Calculated properties

At the DFT-HSE06 level, an added O atom (bonded to 1 H at 0.96 Å and 1 Si at 1.69 Å with an angle of 110°; 0.9 Å into the Si from the interface) at a regular Si-Si bond with added H and OH (charge 0; 1.0 Å into the Si from the interface) in a stack of nitrided SiO2 on Si(001) (remark: one small model of the interface) shows an IAO partial charge on O in the ground state of -0.82 e.